First-principles data

1. In₃Al₂As₂Sb₃(112̄0) (space group R3m), 6.7 Å thin film: GGA-PBE surface energy σ 0.42 J/m²
2. BaSrBi(1 0 0) (space group I4/mmm), 5.1 Å thin film: DFT-LDA (remark: doubtful: the gap is so narrow that the bands may be crossed or inverted) theoretical lowest direct band-gap energy E_dir 0.052 eV
3. Li₂Mg(1 0 0) (space group Cmcm), 9.8 Å thin film: GGA-PBEsol (remark: doubtful: it includes the strain energy of another functional's geometry) surface energy σ 0.63 J/m²
4. SnSi₂C₃ (space group Imm2), neutral missing C atom (4-fold site), supercell of 30 atoms: GGA-PBE theoretical largest spacing between adjacent energy levels near the Fermi level 0.886 eV, theoretical HOMO-LUMO energy gap ΔEHL 0.437 eV
5. TiWCr₂C₂(1 1 0) (space group P4mm), 6.4 Å thin film: GGA-PBEsol (remark: doubtful) E_vac − EF 4.50 eV
6. ordered In₀.₅Ga₀.₅N (space group Cm), substitutional Sn on the Ga site (site 2 of 3), 1 of 9 replaced: r2SCAN meta-GGA unit-cell parameter a 12.56 Å, unit-cell edge length b 3.373 Å, unit cell dimension c 8.012 Å, ⟨dNN⟩ (dopant site, 4-fold coordination) 2.101 Å, ΔV_atom/V_atom 2.276 %
7. Ba₂Sr₂Zr₂SnPbO₁₂ (space group P4̄m2): HSEsol theoretical Eg 3.82 eV
8. cubic Laves phase CaPd₂: GGA-PBEsol D(E) averaged from about 0.4 eV below to about 0.4 eV above EF 0.508 states/eV per atom